Crystal; Symmetry; System; Method; Remark; Result
Sb2S3; -; sheet, +0.8% biaxial strain in its plane; DFT (PBE); doubtful; m_h* (harmonic average over directions) 0.463 m0
O6PbSr2Ti; P4mm; -; GW (G₀W₀@PBE); -; calculated band gap 1.3 eV
Nowotny–Juza lithium zinc phosphide; -; ε_biax = +1% in the (001) plane; DFT (PBE); -; "crystal density 3.574 g/cm3; average distance from each atom to its closest neighbor 2.498 angstrom; shortest bond length from Zn to its first coordination sphere 2.498 angstrom; longest Zn–X distance (X = first-shell neighbor) 2.498 angstrom"
Cu3GaN; Pm-3m; -; DFT (r2SCAN); -; "lattice constant a 3.938 angstrom; crystal density 7.460 g/cm3; average distance from each atom to its closest neighbor 2.132 angstrom; shortest bond length from N to its first coordination sphere 1.969 angstrom; longest N–X distance (X = first-shell neighbor) 1.969 angstrom"
GeN8Si5; I-4; -; DFT (r2SCAN); -; calculated band gap 4.3 eV
tetragonal NbRu; -; -; DFT (PBE); -; "DOS within ~0.2 eV of E_F 1.199 states/eV per atom; mean Fermi speed 4.501 10⁵ m/s"
InN5Sc4; R-3m; -; DFT (PBEsol); -; conduction-band effective mass 0.36 m0
ScVSi2; Pmn21; +2% biaxial strain in the (001) plane; DFT (LDA); -; calculated band gap 0.0 eV